Relaxed structures from a DFT study of interstitial C near the interface of nitrided SiO2 on the polar faces of 4H-SiC

They can include metastable forms and reference structures, such as a clean host or a free molecule. Learned potentials proposed many of the starting structures, and made any amorphous part.

A periodic cell (C84H3N13O62Si122, charge +1, net moment 1 μB), relaxed in r2SCAN:
284
Lattice="11.0972 0 0 -0.4268 11.089 0 -0.4669 -0.38 26.8402" pbc="T T T"
C 7.99 0.696 0.545
C 2.03 2.052 0.717
C 3.289 7.281 0.698
C 0.21 7.941 0.691
C 10.134 2.933 0.8
C 6.346 6.506 0.756
N 5.009 1.369 0.928
C 1.22 5.05 0.868
N 8.38 8.777 0.891
N 5.41 9.558 0.869
N 2.454 10.241 0.946
N 10.547 10.962 0.902
N 7.099 3.599 0.978
N 4.198 4.276 0.977
N 9.255 5.815 1.011
Si 9.733 1.128 1.306
Si 5.032 7.843 1.277
Si 1.997 8.542 1.333
Si 10.05 9.28 1.298
Si 7.109 10 1.25
Si 1.581 0.316 1.359
Si 6.686 1.894 1.351
Si 3.761 2.58 1.361
Si 0.768 3.324 1.427
Si 8.782 4.126 1.432
Si 5.847 4.768 1.437
Si 2.949 5.506 1.426
Si 8.054 7.067 1.403
Si 4.143 10.749 1.359
Si -0.153 6.24 1.467
C 9.689 1.124 3.217
C 6.715 1.847 3.247
C 4.999 7.762 3.199
C 1.996 8.487 3.233
C 10.131 9.229 3.216
C 7.135 10.019 3.186
C 1.583 0.369 3.253
C 3.717 2.581 3.263
C 0.751 3.324 3.298
C 8.838 4.077 3.303
C 5.861 4.817 3.308
C 2.887 5.553 3.298
C -0.114 6.276 3.322
C 7.987 7.046 3.282
C 4.147 10.723 3.251
Si 8.844 10.478 3.845
Si 6.282 0.129 3.873
Si 3.292 0.859 3.889
Si 0.305 1.595 3.885
Si 8.414 2.343 3.888
Si 5.43 3.078 3.897
Si 2.458 3.818 3.913
Si 10.553 4.55 3.924
Si 7.564 5.317 3.921
Si 4.588 6.052 3.903
Si 1.596 6.775 3.906
Si 9.697 7.527 3.905
Si 6.706 8.287 3.854
Si 3.716 8.995 3.857
Si 0.727 9.73 3.873
C 6.283 0.125 5.778
C 3.296 0.861 5.789
C 0.307 1.597 5.785
C 8.42 2.339 5.787
C 5.435 3.08 5.792
C 2.452 3.822 5.804
C 10.556 4.556 5.81
C 7.567 5.309 5.809
C 4.583 6.05 5.797
C 1.593 6.778 5.802
C 9.698 7.523 5.798
C 6.703 8.269 5.768
C 3.718 8.99 5.77
C 0.734 9.728 5.777
C 8.845 10.471 5.76
Si 1.589 0.362 6.398
Si 9.698 1.103 6.396
Si 6.713 1.846 6.404
Si 3.73 2.586 6.409
Si 0.742 3.323 6.411
Si 8.844 4.068 6.411
Si 5.859 4.811 6.411
Si 2.878 5.55 6.415
Si -0.118 6.289 6.413
Si 7.987 7.037 6.411
Si 5.002 7.772 6.405
Si 2.014 8.502 6.411
Si 10.125 9.246 6.405
Si 7.136 9.986 6.395
Si 4.149 10.715 6.399
C 1.594 0.36 8.291
C 9.701 1.101 8.29
C 6.714 1.849 8.298
C 3.733 2.588 8.302
C 0.744 3.324 8.304
C 8.843 4.07 8.297
C 5.858 4.81 8.304
C 2.876 5.547 8.309
C -0.12 6.289 8.304
C 7.99 7.033 8.309
C 5.002 7.764 8.303
C 2.012 8.5 8.316
C 10.128 9.247 8.304
C 7.136 9.982 8.295
C 4.148 10.711 8.301
Si -0.109 -0.121 8.929
Si 7.993 0.615 8.921
Si 5.008 1.347 8.916
Si 2.028 2.076 8.907
Si 10.119 2.83 8.898
Si 7.138 3.577 8.922
Si 4.157 4.316 8.93
Si 1.164 5.065 8.916
Si 9.274 5.795 8.931
Si 6.282 6.535 8.933
Si 3.298 7.272 8.936
Si 0.3 8.009 8.945
Si 8.421 8.761 8.93
Si 5.43 9.482 8.932
Si 2.439 10.222 8.941
C -0.1 -0.114 10.834
C 7.993 0.619 10.818
C 5.01 1.338 10.816
C 2.038 2.068 10.799
C 10.12 2.831 10.782
C 7.141 3.581 10.818
C 4.163 4.318 10.846
C 1.165 5.067 10.815
C 9.276 5.793 10.837
C 6.286 6.535 10.835
C 3.294 7.271 10.85
C 8.423 8.77 10.829
C 5.424 9.471 10.837
C 0.289 8.003 10.86
C 2.435 10.21 10.856
Si 0.741 3.314 11.315
Si 9.708 1.114 11.428
Si 6.713 1.856 11.428
Si 3.743 2.572 11.4
Si 8.854 4.06 11.43
Si 2.869 5.554 11.436
Si 7.998 7.044 11.436
Si 7.127 9.987 11.446
Si 1.6 0.36 11.492
Si 5.884 4.814 11.469
Si -0.125 6.276 11.495
Si 5.003 7.745 11.485
Si 1.991 8.481 11.483
Si 10.124 9.268 11.472
Si 4.149 10.702 11.452
C 0.77 3.298 13.156
C 9.714 1.133 13.309
C 6.699 1.865 13.296
C 3.764 2.578 13.334
C 8.869 4.047 13.332
C 8.005 7.061 13.305
C 7.108 9.997 13.335
C 4.141 10.693 13.345
C 5.921 4.829 13.39
C 2.87 5.535 13.409
C 4.984 7.72 13.409
C 1.978 8.451 13.37
C 10.12 9.307 13.383
C 1.613 0.361 13.461
C -0.14 6.258 13.455
Si 2.447 3.784 13.59
Si 6.256 0.145 13.944
Si 8.41 2.338 13.917
Si 10.605 4.458 13.929
Si 7.666 5.343 13.933
Si 3.69 8.963 13.935
Si 8.793 10.531 13.943
Si 3.339 0.854 13.992
Si 0.325 1.644 13.959
Si 5.484 3.122 13.993
Si 9.672 7.599 13.975
Si 6.705 8.264 13.974
Si 4.601 5.977 14.056
Si 1.555 6.725 14.107
Si 0.736 9.707 14.065
O 7.978 5.479 15.543
H 6.711 8.258 15.454
O 3.625 0.987 15.609
O 8.344 2.177 15.55
C -0.071 3.638 15.56
O 3.494 8.91 15.556
O 8.542 10.738 15.574
N 6.28 0.395 15.685
C 0.266 2.365 15.712
N 5.379 3.102 15.744
O 4.554 5.68 15.686
N 9.513 7.822 15.682
N 0.767 9.441 15.812
N 1.603 6.783 15.88
Si 7.902 0.741 16.197
Si 5.048 1.462 16.292
Si 2.143 8.426 16.323
Si 8.92 6.416 16.481
H 0.374 1.858 16.669
Si 5.011 4.497 16.735
Si -0.602 8.831 16.706
O 10.25 5.567 16.91
Si 0.58 6.3 17.241
O 6.115 5.184 17.71
O 8.066 6.952 17.709
O 0.081 7.776 17.742
O 7.892 0.862 17.771
O 3.907 3.927 17.814
O 2.637 8.399 17.84
O 9.784 9.767 17.81
O 4.883 1.514 17.902
Si 6.8 6.396 18.539
O 1.169 5.696 18.638
O 5.807 7.657 18.748
Si 3.976 2.59 18.75
O 0.216 0.731 18.878
O 2.486 2.002 18.939
Si 9.986 10.506 19.235
Si 7.587 0.379 19.28
O 5.983 10.347 19.317
O 1.987 10.432 19.272
Si 2.432 8.879 19.364
Si 1.691 0.764 19.566
O 8.955 -0.28 19.783
Si 5.468 8.864 19.781
O 7.444 5.844 19.902
O 7.396 1.736 20.129
O 10.135 6.236 20.119
Si 0.676 6.397 20.061
O 1.406 7.866 20.114
O 3.882 8.87 20.064
O 4.6 2.794 20.213
O -0.392 9.841 20.562
Si 8.794 5.533 20.742
O 8.904 3.903 20.838
O 1.456 0.857 21.176
O 6.196 8.471 21.159
Si 7.899 2.721 21.329
O 1.19 5.661 21.407
Si 5.11 2.619 21.739
Si 0.209 10.689 21.838
O 6.525 3.4 21.88
O 5.434 1.081 22.159
O 8.556 6.137 22.21
O 7.598 10.43 22.16
O 8.627 1.852 22.489
Si 6.604 9.217 22.519
O 3.966 3.126 22.745
O 10.524 0.09 22.764
O 1.245 9.903 22.805
Si 8.962 0.347 22.996
Si 1.292 5.785 23.013
O 5.317 9.823 23.278
Si 5.273 0.25 23.542
Si 7.722 6.609 23.491
O 2.353 6.919 23.451
O 7.338 8.164 23.452
O 1.82 4.373 23.564
O 6.388 5.705 23.662
O -0.104 6.137 23.735
O 3.709 0.228 23.863
Si 3.178 3.661 24.041
Si 2.031 10.355 24.159
O 8.615 0.024 24.563
O 4.593 7.316 24.715
O 6.129 0.888 24.785
O 4.196 4.677 24.783
Si 5.296 5.856 24.832
O 8.628 6.524 24.807
Si 2.995 7.524 24.796
O 2.576 9.059 24.932
O 1.502 0.125 25.131
O 2.65 2.528 25.07
Si 10.12 6.05 25.096
O -0.053 2.156 25.209
O 8.268 2.374 25.353
Si 7.596 0.873 25.51
O 9.988 4.468 25.465
Si 1.423 1.648 25.679
Si 9.736 2.91 25.82
O 2.519 6.7 26.123
O -0.294 7.142 26.122
O 6.136 5.845 26.209
H 0.795 4.676 26.617

A periodic cell (C84H3N13O62Si122, charge +1, net moment 1 μB), relaxed in r2SCAN:
284
Lattice="11.0972 0 0 -0.4268 11.089 0 -0.4669 -0.38 26.8402" pbc="T T T"
C 7.985 0.7 0.545
C 2.025 2.059 0.719
C 3.286 7.289 0.698
C 0.208 7.949 0.691
C 10.128 2.939 0.799
C 6.341 6.517 0.759
N 5.003 1.381 0.927
C 1.213 5.059 0.869
N 8.373 8.788 0.892
N 5.403 9.569 0.87
N 2.447 10.252 0.945
N 10.542 10.972 0.903
N 7.094 3.611 0.974
N 4.191 4.287 0.978
N 9.25 5.827 1.01
Si 9.727 1.136 1.311
Si 5.026 7.855 1.282
Si 1.992 8.553 1.333
Si 10.044 9.29 1.298
Si 7.102 10.009 1.256
Si 1.574 0.326 1.366
Si 6.679 1.905 1.35
Si 3.755 2.591 1.365
Si 0.761 3.333 1.429
Si 8.776 4.138 1.432
Si 5.84 4.779 1.438
Si 2.942 5.517 1.43
Si 8.049 7.078 1.408
Si 4.136 10.761 1.363
Si -0.16 6.251 1.471
C 9.681 1.138 3.218
C 6.707 1.861 3.246
C 4.99 7.777 3.2
C 1.988 8.502 3.233
C 10.123 9.244 3.217
C 7.126 10.033 3.188
C 1.574 0.383 3.257
C 3.708 2.596 3.264
C 0.742 3.338 3.299
C 8.83 4.091 3.302
C 5.853 4.832 3.308
C 2.877 5.568 3.3
C -0.122 6.291 3.324
C 7.979 7.061 3.285
C 4.137 10.739 3.252
Si 8.834 10.493 3.848
Si 6.272 0.144 3.876
Si 3.282 0.875 3.894
Si 0.296 1.61 3.89
Si 8.404 2.357 3.89
Si 5.42 3.093 3.9
Si 2.449 3.833 3.917
Si 10.544 4.565 3.927
Si 7.555 5.331 3.923
Si 4.578 6.067 3.905
Si 1.587 6.792 3.91
Si 9.688 7.543 3.909
Si 6.696 8.302 3.858
Si 3.706 9.011 3.861
Si 0.718 9.746 3.877
C 6.269 0.143 5.78
C 3.282 0.881 5.794
C 0.295 1.617 5.789
C 8.408 2.357 5.788
C 5.422 3.098 5.794
C 2.44 3.842 5.806
C 10.546 4.576 5.812
C 7.556 5.328 5.808
C 4.571 6.07 5.797
C 1.583 6.8 5.804
C 9.687 7.544 5.801
C 6.691 8.29 5.768
C 3.705 9.011 5.771
C 0.722 9.749 5.781
C 8.831 10.492 5.762
Si 1.576 0.384 6.408
Si 9.686 1.122 6.402
Si 6.7 1.865 6.407
Si 3.715 2.606 6.417
Si 0.731 3.343 6.417
Si 8.832 4.087 6.411
Si 5.845 4.831 6.411
Si 2.865 5.572 6.419
Si -0.128 6.31 6.416
Si 7.974 7.058 6.41
Si 4.989 7.793 6.408
Si 2.002 8.526 6.417
Si 10.112 9.269 6.409
Si 7.122 10.007 6.4
Si 4.133 10.735 6.406
C 1.576 0.388 8.304
C 9.688 1.124 8.295
C 6.697 1.869 8.297
C 3.713 2.61 8.308
C 0.731 3.348 8.307
C 8.829 4.092 8.295
C 5.84 4.833 8.3
C 2.862 5.574 8.31
C -0.132 6.315 8.305
C 7.973 7.058 8.306
C 4.986 7.791 8.303
C 1.998 8.531 8.32
C 10.111 9.275 8.309
C 7.12 10.007 8.3
C 4.128 10.735 8.309
Si -0.124 -0.093 8.943
Si 7.98 0.642 8.927
Si 4.99 1.372 8.924
Si 2.01 2.104 8.93
Si 10.11 2.854 8.903
Si 7.117 3.6 8.913
Si 4.138 4.339 8.936
Si 1.153 5.086 8.923
Si 9.257 5.82 8.919
Si 6.263 6.559 8.928
Si 3.28 7.3 8.942
Si 0.286 8.04 8.941
Si 8.404 8.785 8.932
Si 5.412 9.509 8.937
Si 2.418 10.254 8.958
C 7.981 0.648 10.829
C 4.987 1.368 10.814
C 2.014 2.102 10.829
C 10.113 2.858 10.783
C 7.115 3.604 10.801
C 4.141 4.342 10.841
C 1.153 5.095 10.816
C 9.256 5.822 10.819
C 6.262 6.56 10.83
C 3.272 7.303 10.847
C 8.403 8.795 10.835
C 5.404 9.503 10.845
C -0.122 -0.083 10.86
C 0.273 8.046 10.851
C 2.405 10.256 10.886
Si 9.695 1.154 11.447
Si 6.687 1.881 11.42
Si 3.72 2.607 11.441
Si 0.733 3.35 11.367
Si 8.829 4.079 11.387
Si -0.135 6.315 11.448
Si 7.973 7.064 11.421
Si 7.108 10.016 11.45
Si 1.565 0.412 11.541
Si 5.853 4.835 11.453
Si 2.858 5.574 11.46
Si 4.979 7.773 11.481
Si 1.976 8.517 11.483
Si 10.104 9.295 11.479
Si 4.128 10.742 11.461
C 0.742 3.368 13.2
C 9.693 1.176 13.343
C 6.675 1.889 13.29
C 3.742 2.603 13.322
C 8.834 4.069 13.268
C 7.975 7.07 13.297
C 7.094 10.025 13.342
C 5.887 4.846 13.375
C 2.87 5.569 13.366
C -0.149 6.323 13.382
C 4.969 7.753 13.413
C 1.957 8.499 13.382
C 10.088 9.326 13.41
C 4.114 10.73 13.359
C 1.55 0.437 13.588
Si 10.558 4.552 13.814
Si 6.237 0.173 13.942
Si 8.373 2.37 13.902
Si 2.433 3.82 13.886
Si 7.626 5.335 13.872
Si 9.649 7.595 13.929
Si 3.679 9.002 13.932
Si 3.319 0.912 14.024
Si 5.438 3.132 13.973
Si 4.57 6.003 14.044
Si 1.572 6.733 14.037
Si 6.688 8.287 13.97
Si 8.777 10.565 13.955
Si 0.249 1.798 14.059
Si 0.696 9.734 14.104
O 8.325 2.198 15.543
O 8.002 5.345 15.496
H 6.721 8.264 15.453
O 3.625 1 15.646
C -0.331 4.051 15.595
O 3.487 8.938 15.565
O 8.546 10.745 15.597
N 6.28 0.407 15.688
N 5.378 3.113 15.733
O 4.569 5.702 15.687
N 9.531 7.646 15.665
C -0.012 2.772 15.829
N 1.663 6.728 15.835
N 0.715 9.334 15.848
Si 7.896 0.758 16.191
Si 5.056 1.481 16.293
Si 2.143 8.391 16.274
Si 9.007 6.203 16.393
O 10.488 5.139 16.637
Si 5.002 4.495 16.718
Si -0.617 8.639 16.723
H 0.034 2.322 16.818
Si 0.762 6.141 17.186
O 6.135 5.149 17.697
O -0.062 7.436 17.696
O 7.923 0.883 17.768
O 3.909 3.929 17.822
O 8.364 6.526 17.791
O 2.51 8.319 17.816
O 4.934 1.533 17.91
O 9.785 9.531 17.87
Si 6.938 6.268 18.533
O 1.231 5.554 18.628
O 6.123 7.665 18.634
O 0.341 0.529 18.762
Si 3.999 2.585 18.752
O 2.531 1.93 18.933
Si 10.038 10.391 19.219
Si 7.642 0.366 19.268
O 6.057 10.31 19.29
Si 2.502 8.779 19.355
O 2.146 10.354 19.393
Si 1.763 0.666 19.548
Si 5.608 8.791 19.694
O 9.036 -0.262 19.75
O 4.012 8.651 19.889
O 7.45 5.754 19.963
Si 0.713 6.301 20.049
O 7.423 1.697 20.147
O 10.175 6.13 20.113
O 1.447 7.77 20.079
O 4.608 2.812 20.219
O -0.361 9.753 20.568
Si 8.828 5.465 20.777
O 8.946 3.84 20.878
O 1.418 0.82 21.133
O 6.26 8.417 21.113
Si 7.918 2.672 21.357
O 1.223 5.599 21.412
Si 5.12 2.608 21.742
Si 0.218 10.642 21.83
O 6.548 3.367 21.892
O 5.43 1.062 22.136
O 7.617 10.396 22.137
O 8.599 6.108 22.227
O 8.641 1.804 22.516
Si 6.617 9.182 22.48
O 10.533 0.028 22.76
O 3.984 3.114 22.755
O 1.275 9.887 22.797
Si 8.976 0.295 23.006
Si 1.308 5.758 23.022
O 5.313 9.791 23.204
O 2.357 6.909 23.442
O 7.34 8.139 23.432
Si 5.285 0.217 23.514
Si 7.742 6.589 23.494
O 1.84 4.356 23.589
O 6.413 5.681 23.668
O -0.09 6.115 23.736
O 3.727 0.207 23.857
Si 3.2 3.644 24.058
Si 2.044 10.344 24.161
O 8.625 -0.026 24.568
O 4.601 7.302 24.683
O 6.151 0.839 24.755
O 4.221 4.66 24.792
Si 5.311 5.848 24.832
O 8.646 6.535 24.811
Si 3.004 7.511 24.79
O 2.584 9.046 24.932
O 1.51 0.12 25.122
O 2.669 2.507 25.079
Si 10.132 6.042 25.1
O -0.045 2.152 25.208
O 8.28 2.342 25.339
Si 7.606 0.843 25.506
O 9.977 4.459 25.458
Si 1.429 1.641 25.684
Si 9.737 2.9 25.818
O 2.538 6.692 26.119
O -0.282 7.139 26.122
O 6.143 5.867 26.211
H 0.791 4.684 26.619

A periodic cell (C84H3N13O62Si122, charge +1, net moment 1 μB), relaxed in r2SCAN:
284
Lattice="11.0972 0 0 -0.4268 11.089 0 -0.4669 -0.38 26.8402" pbc="T T T"
C 7.978 0.693 0.545
C 2.019 2.053 0.714
C 3.28 7.286 0.704
C 0.204 7.942 0.694
C 10.121 2.933 0.795
C 6.337 6.511 0.762
N 4.995 1.373 0.926
C 1.205 5.053 0.868
N 8.365 8.779 0.893
N 5.395 9.561 0.87
N 2.438 10.244 0.944
N 10.533 10.965 0.9
N 7.085 3.603 0.972
N 4.183 4.28 0.977
N 9.242 5.819 1.011
Si 9.719 1.129 1.309
Si 6.671 1.897 1.349
Si 5.02 7.848 1.285
Si 1.984 8.546 1.339
Si 10.037 9.282 1.297
Si 7.094 10.001 1.255
Si 1.566 0.319 1.361
Si 3.747 2.584 1.364
Si 0.754 3.326 1.426
Si 8.768 4.13 1.43
Si 5.832 4.772 1.437
Si 2.934 5.51 1.429
Si 8.041 7.071 1.411
Si 4.127 10.753 1.361
Si -0.168 6.244 1.471
C 9.67 1.13 3.216
C 6.696 1.853 3.244
C 4.981 7.767 3.203
C 1.979 8.493 3.237
C 10.113 9.234 3.216
C 7.116 10.024 3.187
C 1.564 0.375 3.253
C 3.698 2.588 3.263
C 0.732 3.329 3.296
C 8.819 4.083 3.301
C 5.842 4.824 3.307
C 2.868 5.559 3.299
C -0.132 6.281 3.324
C 7.969 7.051 3.286
C 4.127 10.73 3.251
Si 8.823 10.484 3.845
Si 6.262 0.136 3.874
Si 3.272 0.866 3.892
Si 0.285 1.601 3.887
Si 8.392 2.349 3.889
Si 5.409 3.085 3.899
Si 2.438 3.825 3.916
Si 10.533 4.555 3.925
Si 7.544 5.322 3.923
Si 4.567 6.058 3.907
Si 1.577 6.781 3.91
Si 9.679 7.532 3.909
Si 6.686 8.292 3.858
Si 3.697 9.002 3.862
Si 0.708 9.737 3.875
C 6.258 0.134 5.777
C 3.271 0.872 5.791
C 0.281 1.606 5.785
C 8.392 2.348 5.787
C 5.407 3.09 5.793
C 2.426 3.831 5.806
C 10.531 4.564 5.811
C 7.54 5.317 5.809
C 4.557 6.058 5.8
C 1.57 6.787 5.804
C 9.674 7.53 5.8
C 6.677 8.277 5.768
C 3.694 9.002 5.772
C 0.71 9.738 5.778
C 8.818 10.479 5.756
Si 1.564 0.374 6.403
Si 9.67 1.111 6.396
Si 6.684 1.856 6.407
Si 3.702 2.597 6.418
Si 0.717 3.331 6.415
Si 8.817 4.076 6.411
Si 5.83 4.82 6.417
Si 2.852 5.558 6.423
Si -0.141 6.296 6.417
Si 7.96 7.045 6.41
Si 4.975 7.781 6.41
Si 1.991 8.512 6.412
Si 10.099 9.256 6.402
Si 7.109 9.994 6.394
Si 4.124 10.728 6.403
C 1.564 0.376 8.295
C 9.667 1.111 8.286
C 6.676 1.862 8.299
C 3.697 2.603 8.31
C 0.714 3.335 8.305
C 8.811 4.081 8.295
C 5.822 4.82 8.31
C 2.845 5.557 8.317
C -0.146 6.299 8.306
C 7.957 7.043 8.307
C 4.968 7.776 8.306
C 1.987 8.513 8.312
C 10.096 9.259 8.298
C 7.103 9.991 8.291
C 4.119 10.729 8.305
Si -0.14 -0.109 8.923
Si 7.954 0.627 8.914
Si 4.968 1.369 8.934
Si 1.995 2.094 8.927
Si 10.09 2.841 8.895
Si 7.103 3.59 8.921
Si 1.136 5.07 8.93
Si 9.243 5.807 8.923
Si 6.247 6.546 8.934
Si 3.264 7.28 8.948
Si 0.274 8.027 8.932
Si 8.387 8.771 8.925
Si 5.395 9.494 8.933
Si 2.411 10.236 8.939
Si 4.12 4.326 8.951
C -0.136 -0.102 10.827
C 7.942 0.629 10.806
C 4.956 1.375 10.836
C 1.995 2.089 10.824
C 10.085 2.838 10.771
C 7.102 3.596 10.817
C 1.13 5.071 10.828
C 9.242 5.809 10.826
C 6.244 6.547 10.839
C 0.262 8.033 10.839
C 8.384 8.779 10.826
C 5.383 9.485 10.84
C 2.407 10.23 10.847
C 4.121 4.331 10.868
C 3.252 7.274 10.86
Si 9.659 1.122 11.399
Si 6.666 1.873 11.427
Si 0.697 3.318 11.364
Si 8.822 4.067 11.399
Si 7.957 7.051 11.424
Si 7.084 9.998 11.44
Si 4.114 10.734 11.449
Si 1.568 0.375 11.487
Si 3.678 2.61 11.484
Si 5.838 4.825 11.473
Si 2.829 5.551 11.493
Si -0.147 6.308 11.453
Si 4.957 7.757 11.488
Si 1.965 8.506 11.47
Si 10.087 9.282 11.453
C 0.679 3.3 13.197
C 9.637 1.12 13.266
C 6.656 1.888 13.3
C 8.835 4.055 13.3
C 7.962 7.06 13.303
C 7.064 9.999 13.333
C 4.113 10.734 13.34
C 1.583 0.365 13.444
C 3.665 2.631 13.409
C 5.875 4.839 13.404
C 2.82 5.533 13.422
C -0.157 6.322 13.381
C 4.939 7.735 13.426
C 1.953 8.498 13.366
C 10.072 9.315 13.373
Si 10.557 4.529 13.831
Si 6.23 0.166 13.943
Si 0.24 1.61 13.911
Si 8.378 2.347 13.892
Si 7.628 5.329 13.894
Si 9.642 7.598 13.916
Si 3.669 9.017 13.92
Si 8.747 10.533 13.925
Si 3.305 0.891 14.013
Si 5.411 3.129 14
Si 2.278 3.808 13.986
Si 6.664 8.268 13.972
Si 0.68 9.732 14.045
Si 4.537 5.982 14.067
Si 1.567 6.771 14.062
O 8.394 2.189 15.533
O 8.077 5.361 15.505
H 6.703 8.25 15.456
O 3.622 0.979 15.641
C 0.144 4.453 15.583
O 3.488 9.066 15.553
O 8.531 10.72 15.567
N 6.292 0.416 15.69
C 1.427 4.062 15.73
O 4.549 5.678 15.714
N 9.541 7.708 15.656
N 5.379 3.105 15.762
N 0.682 9.461 15.805
N 1.709 6.913 15.856
Si 7.921 0.758 16.184
Si 5.05 1.464 16.305
Si 2.13 8.576 16.269
Si 9.068 6.255 16.383
O -0.47 5.311 16.619
H 1.966 4.174 16.672
Si 5.05 4.499 16.744
Si -0.634 8.753 16.7
Si 0.837 6.336 17.223
O 6.2 5.178 17.681
O -0.031 7.603 17.714
O 7.943 0.9 17.76
O 8.457 6.514 17.806
O 2.454 8.575 17.823
O 9.731 9.627 17.845
O 4.918 1.519 17.922
O 3.972 3.951 17.871
Si 7.016 6.283 18.529
O 1.298 5.708 18.646
O 6.231 7.697 18.617
O 0.468 0.504 18.729
Si 4.05 2.602 18.797
O 2.567 2.009 19.035
Si 10.088 10.445 19.2
Si 7.705 0.423 19.279
O 6.157 10.33 19.319
Si 2.559 8.884 19.396
Si 1.808 0.726 19.621
O 2.281 10.461 19.595
Si 5.687 8.807 19.68
O 9.132 -0.114 19.777
O 4.09 8.652 19.815
O 7.505 5.761 19.962
O 7.456 1.764 20.14
O 10.225 6.199 20.14
Si 0.764 6.399 20.082
O 1.52 7.856 20.119
O 4.705 2.842 20.238
O -0.335 9.765 20.544
Si 8.882 5.506 20.792
O 9.009 3.882 20.912
O 6.285 8.406 21.117
O 1.337 0.884 21.174
Si 7.977 2.705 21.369
O 1.267 5.655 21.421
Si 5.187 2.632 21.769
Si 0.21 10.643 21.831
O 6.613 3.388 21.939
O 5.482 1.079 22.145
O 7.598 10.42 22.117
O 8.617 6.158 22.231
O 8.703 1.807 22.505
Si 6.619 9.193 22.477
O 10.521 -0.049 22.79
O 4.032 3.124 22.769
O 1.296 9.898 22.775
Si 8.976 0.287 23.001
Si 1.333 5.776 23.033
O 5.304 9.794 23.192
O 7.351 8.173 23.448
Si 5.293 0.225 23.509
Si 7.752 6.622 23.499
O 2.373 6.93 23.46
O 1.871 4.365 23.569
O 6.421 5.714 23.667
O -0.072 6.108 23.744
O 3.729 0.233 23.825
Si 3.223 3.653 24.059
Si 2.055 10.361 24.142
O 8.605 -0.032 24.56
O 4.614 7.321 24.709
O 6.139 0.834 24.769
O 4.232 4.677 24.799
Si 5.324 5.865 24.837
O 8.657 6.551 24.813
Si 3.018 7.537 24.805
O 2.607 9.075 24.927
O 1.519 0.133 25.104
O 2.674 2.522 25.079
Si 10.138 6.041 25.101
O -0.044 2.159 25.204
O 8.277 2.335 25.335
Si 7.599 0.838 25.508
O 9.966 4.458 25.455
Si 1.433 1.649 25.676
Si 9.733 2.897 25.815
O 2.533 6.712 26.123
O -0.276 7.132 26.127
O 6.157 5.867 26.215
H 0.783 4.678 26.617
